Calculated properties

formula  space group  system  theory  remark  result
LaZnIn  P63mc  tin atom occupying an indium lattice site, 1 of 8 replaced  PBEsol  -  substitution energy -0.48 eV
Rh2NiAl  Fm-3m  gold atom occupying a nickel lattice site, 1 of 8 replaced  r2SCAN  -  substitution energy 0.91 eV
Y3C2  R-3m  -  PBEsol  -  volume 20.6 Å³/atom
TiSnPtS6  Cm  -  OFR2  doubtful  mean electron mass 1.53 m_e
ZnIn2SSe3  P1  Sb substituting for Se (site 2 of 3), 1 in 15  LDA  -  net spin moment of the cell 0.999 μB; largest spin moment on one atom 0.606 μB
HfTaMnAu9  I4/mmm  -  N12  doubtful: it includes the strain energy of another functional's geometry  energy of formation 0.09 eV/atom
BaAl4O7  P63/m  -  HISS  doubtful  hole mass (harmonic mean over directions) 3.421 m_e
SnGe2N4  I-42d  bismuth atom occupying a tin lattice site, 1 of 4 replaced  r2SCAN  -  lattice constant a 7.068 Å; lattice constant c 7.107 Å; mean distance from the doped site to its 4 nearest neighbours 2.194 Å; change in volume per atom 2.171 %